{"formula": "HfNi3", "sg": "P63/mmc", "case": "(10-13) surface, no spin", "xc": "r2SCAN meta-GGA", "vacuum work function [eV]": 4.32}
{"formula": "Ca7LaCr7SiO32", "sg": "I222", "xc": "r2SCAN+U", "remark": "the magnetic order is undecided", "max. atomic moment [Bohr magnetons]": 0.20, "magnetization [T]": 0.02, "lowest energy among non-FM spin configurations, referenced to FM [meV per magnetic atom]": 0.0}
{"formula": "Pt2NiAl", "sg": "P4/mmm", "xc": "r2SCAN meta-GGA", "heat of formation [eV per atom]": -0.71}
{"formula": "MgCuGe", "sg": "P4/nmm", "case": "(111) surface", "xc": "r2SCAN meta-GGA", "surface energy per unit area [J/m²]": 0.99}
{"formula": "SrCaBe3O5", "sg": "P3", "xc": "r2SCAN+rVV10", "magnetization M [μB per atom]": 0.00}
{"formula": "W2MoSe3S3", "sg": "Cmc21", "xc": "r2SCAN+rVV10", "ρ [g cm⁻³]": 7.62, "decomposition energy ΔEd (compound minus competing phases) [meV/atom]": 16, "cohesive energy per atom [eV per atom]": 5.26}
{"formula": "AgMgSiTe3", "sg": "C2/m", "xc": "r2SCAN+rVV10", "ρ [g cm⁻³]": 5.14, "cohesive energy per atom [eV per atom]": 3.25}
{"formula": "TaNBrCl", "sg": "C2/m", "xc": "r2SCAN+rVV10", "volume per atom [A^3/atom]": 22.2}
{"formula": "(110) β-SeO2 surface", "sg": "Pmc21", "xc": "r2SCAN+rVV10", "surface energy per unit area [J/m²]": 0.37}
{"formula": "Y2Bi4O8Te", "sg": "P4/mmm", "xc": "r2SCAN+rVV10", "heat of formation [eV per atom]": -2.11}
{"formula": "Tl4CaTe3", "sg": "I4/mcm", "case": "start: r²SCAN", "xc": "GW (G₀W₀@r2SCAN)", "calculated bandgap [eV]": 0.74}
{"formula": "Zr20PbBiSb12N2", "sg": "P31m", "xc": "r2SCAN meta-GGA", "volume per atom [A^3/atom]": 21.6}
{"formula": "Cu3TiO4", "sg": "C2/m", "xc": "r2SCAN meta-GGA", "B0 [GPa]": 108}
{"formula": "BaHg2S3", "sg": "C2", "xc": "r2SCAN+rVV10", "rigidity modulus [GPa]": 13, "modulus of elasticity [GPa]": 31}
{"formula": "Ca2ZnN2", "sg": "I4/mmm", "xc": "r2SCAN+rVV10", "ρ [g cm⁻³]": 3.65, "decomposition energy ΔEd (compound minus competing phases) [meV/atom]": -113, "cohesive energy per atom [eV per atom]": 4.05}
{"formula": "(021) Pt27Cu5 surface", "sg": "Cmmm", "xc": "r2SCAN meta-GGA", "surface energy per unit area [J/m²]": 1.70}